DFT results

Within r2SCAN, Au6Pr3Sn5 [Pmmn, No. 59] is found to have a Pr 5d partial density of states at the Fermi level per eV per Pr atom of 0.63, an Au 5d partial density of states at the Fermi level per eV per Au atom of 0.083, a Sn 5s partial density of states at the Fermi level per eV per Sn atom of 0.054 and a Sn 5p partial density of states at the Fermi level per eV per Sn atom of 0.32.
Within r2SCAN, Al6HfV [P4/mmm, No. 123] is found to have a Hf 5d partial density of states at the Fermi level per eV per Hf atom of 0.53, a V 3d partial density of states at the Fermi level per eV per V atom of 0.96 and an Al 3p partial density of states at the Fermi level per eV per Al atom of 0.074.
Mn2TiW [Fm-3m, No. 225] was studied in r2SCAN, where its Ti 3d partial density of states at the Fermi level per eV per Ti atom equals 0.18, its W 5d partial density of states at the Fermi level per eV per W atom equals 0.12 and its Mn 3d partial density of states at the Fermi level per eV per Mn atom equals 0.20.
Within r2SCAN, Be3Cu4Sc2 [Fmmm, No. 69] is found to have a Sc 3d partial density of states at the Fermi level per eV per Sc atom of 0.89 and a Cu 3d partial density of states at the Fermi level per eV per Cu atom of 0.13.